Calculated properties

Calculations on LuY2Ni3Sb3 (P3m1) with PBE yield an elastic stiffness c33 of 159.4 GPa, an elastic stiffness c44 of 63.60 GPa, a Hill-averaged Poisson ratio of 0.243, an aggregate compressional wave velocity V$_P$ of 4.663 km s⁻¹, a transverse wave speed c$_T$ in a polycrystalline solid of 2.716 km s⁻¹ and a θ$_D$ from the mean sound velocity of 324.4 K. Calculations on chalcopyrite SnBeP$_2$ with PBE yield an elastic stiffness c33 of 122.3 GPa, an elastic stiffness c44 of 61.63 GPa, a Hill-averaged Poisson ratio of 0.218, an aggregate compressional wave velocity V$_P$ of 5.989 km s⁻¹, a transverse wave speed c$_T$ in a polycrystalline solid of 3.594 km s⁻¹ and a θ$_D$ from the mean sound velocity of 435.2 K. With PBE, we obtain for AlScY$_2$O$_6$ (No. 148) an elastic stiffness c33 of 229.7 GPa, an elastic stiffness c44 of 59.81 GPa, a highest Gamma-point phonon wavenumber of the calculated cell of 688.3 1/cm, a Hill-averaged Poisson ratio of 0.271, an aggregate compressional wave velocity V$_P$ of 7.058 km s⁻¹ and a transverse wave speed c$_T$ in a polycrystalline solid of 3.957 km s⁻¹. Calculations on WGeSi (No. 107) with PBEsol yield an elastic stiffness c33 of 456.6 GPa and an elastic stiffness c44 of 177.7 GPa. Calculations on Mo$_2$WNbS$_8$ (No. 187) with PBE+D3(BJ) yield an elastic stiffness c33 of 65.90 GPa, an elastic stiffness c44 of 17.02 GPa and a highest Gamma-point phonon wavenumber of the calculated cell of 454.9 1/cm. Calculations on ordered HfSe$_{1.2}$Te$_{0.8}$ (No. 156) with PBE+D3(BJ) yield an elastic stiffness c33 of 47.30 GPa, an elastic stiffness c44 of 15.70 GPa and a Hill-averaged Poisson ratio of 0.205. With LDA, we obtain for Al$_2$NP (No. 160) an elastic stiffness c33 of 281.4 GPa, an elastic stiffness c44 of 51.09 GPa, a Hill-averaged Poisson ratio of 0.313 and a H$_V$ (empirical estimate) of 7.590 GPa. With LDA, we obtain for RbWN2F (P4/mmm) an elastic stiffness c33 of 264.6 GPa, an elastic stiffness c44 of 87.22 GPa and a Hill-averaged Poisson ratio of 0.249. With PBEsol, we obtain for Al$_2$AgNiRu (No. 107) an elastic stiffness c33 of 218.4 GPa, an elastic stiffness c44 of 97.11 GPa, a Hill-averaged Poisson ratio of 0.286, an aggregate compressional wave velocity V$_P$ of 5.891 km s⁻¹, a transverse wave speed c$_T$ in a polycrystalline solid of 3.227 km s⁻¹ and a θ$_D$ from the mean sound velocity of 450.7 K. With PBE, we obtain for NiPtSi (No. 156) an elastic stiffness c33 of 174.1 GPa and an elastic stiffness c44 of 59.82 GPa. Calculations on LaSi$_2$NbO$_8$ (No. 119) with PBE yield an elastic stiffness c33 of 410.0 GPa and an elastic stiffness c44 of 46.05 GPa. With PBEsol, we obtain for Ti$_2$HfN$_3$ (No. 164) an elastic stiffness c33 of 491.1 GPa, an elastic stiffness c44 of 213.5 GPa, a Hill-averaged Poisson ratio of 0.234, an aggregate compressional wave velocity V$_P$ of 7.807 km s⁻¹, a transverse wave speed c$_T$ in a polycrystalline solid of 4.603 km s⁻¹ and a θ$_D$ from the mean sound velocity of 704.4 K. With LDA, we obtain for Al$_2$InAs$_2$Sb (No. 156) an elastic stiffness c33 of 121.4 GPa, an elastic stiffness c44 of 27.54 GPa, a Hill-averaged Poisson ratio of 0.285 and a H$_V$ (empirical estimate) of 4.569 GPa. With PBE, we obtain for MoTaN$_2$ (No. 164) an elastic stiffness c33 of 767.0 GPa and an elastic stiffness c44 of 259.8 GPa. With PBEsol, we obtain for Sn$_2$GeSeTe$_2$ (No. 156) an elastic stiffness c33 of 53.68 GPa, an elastic stiffness c44 of 38.32 GPa, a Hill-averaged Poisson ratio of 0.233, an aggregate compressional wave velocity V$_P$ of 3.544 km s⁻¹, a transverse wave speed c$_T$ in a polycrystalline solid of 2.091 km s⁻¹ and a θ$_D$ from the mean sound velocity of 227.4 K. Calculations on TiSiC$_2$ (No. 186) with PBE yield an elastic stiffness c33 of 354.4 GPa, an elastic stiffness c44 of 39.18 GPa, a Hill-averaged Poisson ratio of 0.316, an aggregate compressional wave velocity V$_P$ of 8.940 km s⁻¹, a transverse wave speed c$_T$ in a polycrystalline solid of 4.639 km s⁻¹ and a θ$_D$ from the mean sound velocity of 678.5 K. Calculations on CoCuYP$_2$ (No. 119) with PBE yield an elastic stiffness c33 of 206.5 GPa and an elastic stiffness c44 of 88.42 GPa. Calculations on ordered InSe$_{0.5}$S$_{0.5}$ (No. 186) with rVV10 yield an elastic stiffness c33 of 40.58 GPa, an elastic stiffness c44 of 8.10 GPa and a Hill-averaged Poisson ratio of 0.296. Calculations on InSbSe$_3$ (No. 160) with PBE+D3(BJ) yield an elastic stiffness c33 of 41.72 GPa, an elastic stiffness c44 of 12.89 GPa, a Hill-averaged Poisson ratio of 0.304 and a direction-averaged hole mass m$_h$ (harmonic mean) of 0.380 mₑ. Calculations on In3SbBi2 (P3m1) with revPBE yield an elastic stiffness c33 of 56.83 GPa and an elastic stiffness c44 of 13.47 GPa. With PBEsol, we obtain for Mo$_3$CrC$_2$N$_2$ (No. 164) (remark: doubtful) an elastic stiffness c33 of 850.5 GPa, an elastic stiffness c44 of 285.1 GPa, a Hill-averaged Poisson ratio of 0.214, an aggregate compressional wave velocity V$_P$ of 9.263 km s⁻¹, a transverse wave speed c$_T$ in a polycrystalline solid of 5.584 km s⁻¹ and a θ$_D$ from the mean sound velocity of 868.2 K. Calculations on VZr$_2$N$_3$ (No. 164) with PBEsol (remark: doubtful) yield an elastic stiffness c33 of 445.9 GPa, an elastic stiffness c44 of 200.8 GPa and a Hill-averaged Poisson ratio of 0.262. With PBE, we obtain for HfWVC3 (P3m1) an elastic stiffness c33 of 471.6 GPa and an elastic stiffness c44 of 215.1 GPa. With PBEsol, we obtain for ScTi3N4 (R-3m) an elastic stiffness c33 of 514.6 GPa and an elastic stiffness c44 of 212.6 GPa. With PBE, we obtain for Al$_3$CuNi (No. 156) an elastic stiffness c33 of 271.6 GPa, an elastic stiffness c44 of 79.57 GPa, a Hill-averaged Poisson ratio of 0.223, an aggregate compressional wave velocity V$_P$ of 6.951 km s⁻¹, a transverse wave speed c$_T$ in a polycrystalline solid of 4.149 km s⁻¹ and a θ$_D$ from the mean sound velocity of 562.1 K. With PBEsol, we obtain for Zr3Si3N8 (R3) an elastic stiffness c33 of 349.1 GPa, an elastic stiffness c44 of 66.79 GPa, a highest Gamma-point phonon wavenumber of the calculated cell of 886.4 1/cm, a Hill-averaged Poisson ratio of 0.303, an aggregate compressional wave velocity V$_P$ of 7.306 km s⁻¹ and a transverse wave speed c$_T$ in a polycrystalline solid of 3.886 km s⁻¹. Calculations on Nb$_2$TaZrN$_4$ (No. 156) with PBEsol yield an elastic stiffness c33 of 651.6 GPa and an elastic stiffness c44 of 181.7 GPa. Calculations on CdInGaSe4 (I-4) with PBE yield an elastic stiffness c33 of 42.21 GPa, an elastic stiffness c44 of 21.94 GPa, a highest Gamma-point phonon wavenumber of the calculated cell of 235.5 1/cm and a mixing energy relative to CdIn$_2$Se$_4$ and CdGa$_2$Se$_4$ in the I$\bar{4}$ structure of -0.148 meV per atom. Calculations on Ta$_2$C (No. 162) with PBEsol yield an elastic stiffness c33 of 505.5 GPa, an elastic stiffness c44 of 160.4 GPa, a Hill-averaged Poisson ratio of 0.274, an aggregate compressional wave velocity V$_P$ of 5.661 km s⁻¹, a transverse wave speed c$_T$ in a polycrystalline solid of 3.161 km s⁻¹ and a θ$_D$ from the mean sound velocity of 439.0 K. Calculations on NiPtCoFe (No. 99) with LDA yield an elastic stiffness c33 of 321.4 GPa, an elastic stiffness c44 of 154.9 GPa, a maximum atom-resolved spin moment of 2.540 μ_B, a Hill-averaged Poisson ratio of 0.299, an aggregate compressional wave velocity V$_P$ of 5.600 km s⁻¹ and a transverse wave speed c$_T$ in a polycrystalline solid of 3.000 km s⁻¹.